DFT results

Formula	Case	Method	Remark	¹⁷O quadrupole coupling C_Q (eQV_zz/h) [MHz]
a-InGaZnO₄ at a low density of 5.53 g/cm³	O atom (bonded to 2 Ga and 1 Zn; 2.92 Å from the defect) at an O vacancy holding two H (charge +2; as one H on metal and a hydroxyl; the missing O was bonded to 2 In and 1 Zn; nearest metals In at 2.1 Å, In at 2.1 Å, Zn at 2.6 Å, Zn at 3.6 Å and Zn at 3.6 Å)	HSE06 on r2SCAN geometries	such values missed their lab check; a learned potential made the glass	5.25